Calculations on the reaction C6H6* → cyclo[CCHCHCHCHCH]* + H* on Si-terminated tetragonal MoSi2(112) with optB88-vdW//rev-vdW-DF2 (remark: the same calculation in rev-vdW-DF2 missed its lab check) yield a reaction barrier measured from the adsorbed reactant of 1.31 eV and an E_TS − E(gas-phase reactant) of 0.44 eV.

With r²SCAN-D4/SMD//B3LYP-D4, we obtain for the breaking of the Si-O bond in a cluster model of SiO2, Si(OH)2F-OSiH3, on reaction with NH3 in the aqueous phase (1 M etchant, 3 more waters treated explicitly, associative channel) (remark: this method missed its lab check) a ΔG‡ at 25 °C (maximum rise in G from the reactants or any prior minimum) of 83.3 kJ mol⁻¹ and a lg(k/s⁻¹) per bond from Eyring theory at 25 °C and c(etchant) = 1 mol/L of -1.8.

Calculations on the reaction Ru(EtCp)2 → Ru(EtCp)* + EtCp* (Ru(EtCp)2 = bis(ethylcyclopentadienyl)ruthenium) at a full inhibitor layer of benzenethiol (bound by PhSH → C6H5S* + ½ H2; 5.4 per nm²), less one molecule per cell, on pristine Cu(111) (A = 1.48 nm², P = 10 Pa) with transition-state theory on optB88-vdW//r²SCAN+rVV10 (remark: not checked against measurements; a surface atom is drawn up, over an unknown barrier; from a constrained structure, not a true saddle; the final products' energy is unknown; with estimated vibrations) yield a log10(net TOF / s⁻¹) at 150 °C, without competing reactions of -33.0, a log10(net TOF / s⁻¹) at 250 °C, without competing reactions of -26.8 and a log10(net TOF / s⁻¹) at 350 °C, without competing reactions of -22.6.

With transition-state theory on ωB97M(2)//PBE0-D3(BJ), we obtain for the gas-phase reaction La(NHMe)3 → LaH(NHMe)2 + HN=CH2 (remark: not checked against measurements; the saddle lies below the separated products) a base-10 logarithm of the high-pressure limiting rate constant (in s⁻¹) at 200 °C of -3.9, a base-10 logarithm of the high-pressure limiting rate constant (in s⁻¹) at 300 °C of 0.0 and a base-10 logarithm of the high-pressure limiting rate constant (in s⁻¹) at 400 °C of 2.8.

With r²SCAN ΔSCF on HSE06 geometries, we obtain for an Al atom (bonded to 4 O at 1.77 to 1.96 Å and 1 F at 1.78 Å; bonded to the added F; 3.3 Å into the amorphous Al2O3 from the interface) at an O vacancy with added 2 F (charge 0; 5.6 Å into the amorphous Al2O3 from the interface) in a stack of amorphous Al2O3 film on amorphous InGaZnO4 (remark: atoms' shifts narrowly missed their lab check; one small model of the interface; the frozen core made Al's shifts 12% off in test molecules) an Al 2p binding energy shift relative to the average inside the defect-free amorphous Al2O3 of 0.63 eV.

Calculations on wurtzite GaN with Zn on 16.7% of the cation sites and Ti on 16.7% of the cation sites (stress-free, one quasi-random Ga32Zn8Ti8N48 cell) with LDA (remark: not checked against measurements) yield a piezoelectric coupling coefficient k_t^2 of 2.7 %.

With PW6B95-D3(BJ)//ωB97X-D3(BJ), we obtain for the gas-phase protolysis SiH2Cl2 + CH3CH(CH3)OH → SiHCl2OCH(CH3)2 + H2 an enthalpy of reaction at 298 K of -111.0 kJ mol⁻¹.

Calculations on Mg on Ti's site in rutile TiO2 (space group P42/mnm) (charge -2) with r2SCAN (remark: such values missed their lab check) yield an oxygen 1s initial-state chemical shift in binding energy, referenced to the perfect lattice and averaged over the 4 atoms in the lower-valued of 2 distinct sets lying 2.0 Å from the centre of the defect of -0.32 eV, a mean O 1s BE shift vs. defect-free bulk in the initial-state approximation (2 atoms 2.0 Å from the defect centre, higher-valued of 2 groups at this distance) of -0.18 eV and an initial-state O 1s core-level binding-energy shift relative to the perfect crystal, averaged over 4 atoms 3.5 Å from the defect center of 0.01 eV.

Calculations on polar orthorhombic (Pca21) ZrO2 with Sr on 3.12% of the cation sites and compensating vacancies on 1.56% of the O sites (clamped to the polar phase's (001) plane at -3% biaxial strain, in its own lowest orientation, one quasi-random Zr31SrO63 cell) with LDA (remark: not checked against measurements) yield a shortest pseudocubic lattice parameter of 4.871 Å, a second-longest pseudocubic lattice parameter of 5.066 Å and a long-axis lattice parameter of the pseudocubic cell of 5.285 Å.

With r2SCAN, we obtain for an O atom (bonded to 3 In and 1 Zn; 2.46 Å from the defect) at an O vacancy (charge +2; the missing O was bonded to 2 In, 1 Ga and 1 Zn; nearest metals Ga at 2.1 Å, Zn at 2.4 Å, In at 2.4 Å, In at 2.6 Å and Ga at 3.2 Å) in amorphous multicomponent oxide with In, Ga and Zn cations in a mole ratio of 2:1:2 (remark: such values missed their lab check; a learned potential made the glass) a NQCC C_Q for ¹⁷O of 3.33 MHz and an electric-field-gradient (EFG) asymmetry η of 0.63.

Calculations on gaseous Pt(acac)⁻ (triplet, anion of: (acetylacetonato)platinum) with ωB97X-D3(BJ) yield a zero point energy (ZPE) of 3.037 eV.

With LAK on r²SCAN geometries, we obtain for a Zn atom (neighbours O at 1.84, 1.90 and 1.94 Å; nearest metal Ga at 2.76 Å; 2.76 Å from the defect) at an O vacancy (charge +2; the missing O was bonded to 1 Ga and 2 Zn; nearest metals Zn at 2.6 Å, Zn at 2.8 Å, Zn at 2.9 Å, Ga at 2.9 Å and Ga at 3.5 Å) in InGaZnO4 with an amorphous structure (remark: such values missed their lab check; a learned potential made the glass) a ⁶⁷Zn C_Q of 52.7 MHz and an electric-field-gradient (EFG) asymmetry η of 0.48.

With harmonic transition-state theory on optB88-vdW//rev-vdW-DF2, we obtain for the bond scission of adsorbed MoO2Cl that gives MoO2* and Cl* on molybdenum (111) (remark: the same calculation in rev-vdW-DF2 missed its lab check on barriers) a lg(k_fwd/s⁻¹) at 200 °C of 10.7, a lg(k_fwd/s⁻¹) at 300 °C of 11.1, a lg(k_fwd/s⁻¹) at 400 °C of 11.4 and a log₁₀(k_−1/s⁻¹), reverse step, per site with θ = 1 for each reacting adsorbate, T = 300 °C of 9.7.

Calculations on CpH adsorbed on bare RuAl(110) (associative (non-dissociative) adsorption at 1.00 nm⁻²) with rev-vdW-DF2 yield a shortest C-Ru bond length between adsorbate and surface of 2.21 Å.

Calculations on mercury replacing gallium in monoclinic gallia (on Ga bonded to 6 O at 2.00 Å on average, magnetization 1 μB per cell at charge 0 and 0 μB per cell at charge -1) with DD-r²SCAN yield an acceptor ionization energy (0/−) of 2.21 eV and a (0/−) thermodynamic transition level below the conduction band edge of 3.33 eV.

With RPBE//rev-vdW-DF2, we obtain for the loss of one H atom from adsorbed CH3CH(CH3)NCHCHNH to the Ni/Si-terminated NiSi(111) surface, leaving CH3CH(CH3)NCHCHN* and H* an E_TS − E(gas-phase reactant) of -0.78 eV.

With rev-vdW-DF2, we obtain for solid Ti(C7H9N)Br4 (C7H9N has SMILES Cc1cccc(C)n1) (molecular crystal, space group C2, 2 formula units per primitive cell) (remark: this method missed its lab check on differences between like compounds; this functional's sublimation energies depend on the pseudopotentials) an E_sub (no ZPE or thermal corrections) of 119.9 kJ mol⁻¹, a molar sublimation enthalpy Δ_subH_m(298 K) of 115.6 kJ mol⁻¹, a static sublimation energy without molecular relaxation of 122.1 kJ mol⁻¹ and a ΔE_intra (crystal conformation → relaxed gas-phase conformation) of -2.3 kJ mol⁻¹.

Calculations on outward hopping of atomic H at the Rh(111) facet (the most weakly bound atom of an adsorbed layer of 10.6 H atoms/nm² (6 per cell), with the others left on the surface, from its most stable site up to 2.15 Å deep to that on the surface, no tunneling) with RPBE + harmonic transition-state theory on rescaled rev-vdW-DF2 geometries and vibrations (remark: not checked against measurements) yield a log₁₀(k/s⁻¹) at 200 °C of 11.0, a log₁₀(k/s⁻¹) at 300 °C of 11.4 and a log₁₀(k/s⁻¹) at 400 °C of 11.6.

Calculations on Al(CH3CH(CH2)CH3)2 + ScI3 → Al(CH3CH(CH2)CH3)2I + ScI2 (all species adsorbed, Al3Sc(111), Al/Sc termination) with rev-vdW-DF2 (remark: this method missed its lab check; close to its periodic image, so may depend on the cell's size) yield an energy barrier measured from the isolated adsorbed reactants of 1.39 eV.

Calculations on the reaction BH2* + H* → BH* + H2(g) (elimination from an adsorbed fragment; the group's H leaves with the other site's H) at two neighbouring rebonded atoms at a step's foot (Si-BH2 and Si-H) on otherwise H-covered Si(001)-2×1 with rebonded SB steps (4.73 nm² cell) with HSE06-D3(BJ)//r²SCAN+rVV10 (remark: not checked against measurements; the initial surface has a lower form; the surface rearranged as it relaxed) yield an E_rxn to the isolated products, best site sampled of 0.97 eV.

Calculations on oxygen vacancy in Mo(110)/amorphous Al2O3/Mo(110) capacitor stack (1.1 Å from the outermost electrode layer at interface 1, site with 1 Al + 3 Mo nearest neighbours, areal density 8.9×10¹³ cm⁻²) with LAK (remark: one site in one model) yield a ΔN_Bader of the electrode due to the defect (positive for electrons gained) of 1.19.

Calculations on gaseous InMe2Ph with PBE0-D3(BJ) yield a permanent dipole moment of 0.22 D, a highest occupied molecular orbital eigenvalue, ε_HOMO of -7.05 eV, a theoretical HOMO/LUMO gap, ΔE_H-L of 5.83 eV, a ZPE of 421.5 kJ mol⁻¹, a S°(298 K) of 451 J/(mol K) and a harmonic vibrational frequency of the most intense IR band of 728 1/cm.

With B2GP-PLYP-D3(BJ)//ωB97X-D3(BJ), we obtain for the gas-phase ion-pair formation e⁻ + Si(CF3)Cl2 → Si(CF3)Cl⁺ + Cl⁻ + e⁻ (remark: not checked against measurements) a reaction threshold energy from thermochemistry at 0 K of 9.19 eV.

With rev-vdW-DF2, we obtain for CNH adsorbed on the Ru(10-15) surface (remark: this method missed its lab check) an E_f [CH4(g)/NH3(g)/H2(g) reference] of 0.30 eV.

Calculations on a substitutional silver impurity in fcc aluminum with RPBE (remark: the same calculation in PBEsol missed its lab check) yield a diagonal component of the isotropic elastic dipole tensor, P_11 = P_22 = P_33 (positive for lattice expansion) of 0.7 eV.

With rev-vdW-DF2//r²SCAN+rVV10, we obtain for H2 adsorbed on methylated amorphous SiO2 (a model of SiOCH), with 2.8 Si-CH3 and 1.4 OH per nm², carrying the product of O-H* + Ru(EtCp)(dmpd) → O-Ru(EtCp)* + Hdmpd (1.45 nm² cell) (remark: not checked against measurements; one patch of a glass that a learned potential made; the precursor's own reaction is doubtful; the slab may have a lower form) an energy change on adsorption of the intact molecule (negative if bound) of -0.42 eV.

With scalar-relativistic r²SCAN, we obtain for an isolated pair of neutral Si and Zr atoms (lowest electronic state found, relative to the separate atoms) (remark: not checked against measurements) an E_int at R = 0.5 Å of 1110.6 eV, an E_int at R = 0.6 Å of 622.5 eV, an E_int at R = 0.7 Å of 380.5 eV and an E_int at R = 0.8 Å of 248.7 eV.

Calculations on gaseous Et2S (name: diethyl sulfide) with ωB97M-V without VV10//ωB97X-D3(BJ) yield a permanent dipole moment of 1.64 D.

Calculations on an O atom (bonded to 4 In; 2.83 Å from the defect) at an O vacancy holding one H (charge +1; as H on metal; the missing O was bonded to 3 In; nearest metals In at 2.1 Å, In at 2.3 Å, In at 3.1 Å, In at 3.7 Å and In at 3.9 Å) in In2O3 with an amorphous structure with HSE06 on r²SCAN geometries (remark: such values missed their lab check; a learned potential made the glass; includes a lasting rearrangement of the glass) yield a NQCC C_Q for ¹⁷O of -2.17 MHz.

Calculations on the gas-phase reaction CuCl(thf) → CuCl + THF (thf: tetrahydrofuran) with a collision-limit estimate on ωB97M-V//PBE0-D3(BJ) (remark: not checked against measurements; unsure, as CCSD(T) disagrees) yield a log10(k∞,max/s⁻¹) at 200 °C of 2.8, a log10(k∞,max/s⁻¹) at 300 °C of 5.3 and a log10(k∞,max/s⁻¹) at 400 °C of 7.1.

With rev-vdW-DF2, we obtain for L12 TiZn3 (space group Pm-3m) (remark: not checked against measurements) an enthalpy of formation at 298 K (harmonic approximation) of -0.206 eV atom⁻¹.

With ωB97M-V//ωB97X-D3(BJ), we obtain for the gas-phase ion-pair formation e⁻ + GeH3(SiMe3) → GeH2(SiMe3)⁺ + H⁻ + e⁻ (remark: not checked against measurements) a reaction threshold energy from thermochemistry at 0 K of 9.49 eV.